First-principles data

We ran r2SCAN+rVV10 shifted to the HSE06 gap on C13H19NO4 [P21] and found that its refractive index at 589 nm (perpendicular to the bc plane) is 1.61, its refractive index at 589 nm (along b) is 1.73 and its refractive index at 589 nm (along c) is 1.75.

When Y3As2S [Immm] is calculated with r2SCAN, the reflectance (450 nm) is 30 %, the reflectance (550 nm) is 26 %, the reflectance (633 nm) is 23 % and the reflectance (650 nm) is 22 %.